HSE06 hybrid DFT predicts that Na$_2$CAs$_2$ (I4/mmm) has a computed smallest direct gap of 1.377 eV and a median energy of the optical transitions of 2.790 eV.
rVV10 predicts that C$_2$H$_8$FNOGe (P-1) (at 4.5 GPa) has a computed smallest direct gap of 4.219 eV.
DFT (PBEsol) predicts that magnesium indium oxide (Cmce) has a computed smallest direct gap of 0.688 eV.
optB88-vdW gives Pb$_2$HgS$_2$Cl$_2$ (C2/m) (+1% biaxial strain in the (001) plane) a computed smallest direct gap of 2.419 eV.
HSE06@PBE predicts that KCdGeO$_3$F (P-6m2) has a computed smallest direct gap of 2.544 eV.
HSE06+D3 gives Sb$_4$SSe$_3$Te$_2$ (R3m) (-2% biaxial strain in the (0001) plane) a computed smallest direct gap of 0.726 eV, a hole mass (harmonic mean over directions) of 3.305 m_e, an energy relative to the unstrained cell of 7.068 meV/atom and a mean in-plane stress, positive in tension of -2.021 GPa.
PBE0 predicts that C$_2$H$_4$FNS (P-1) has a computed smallest direct gap of 4.908 eV.
PBEsol+D3(BJ) predicts that chalcopyrite copper aluminum disulfide (I-42d) (+4.5% shear strain between [100] and [001]) has a computed smallest direct gap of 1.977 eV. As measured, unstrained CuAlS2 (chalcopyrite, I-42d) has a band gap of 3.5 eV.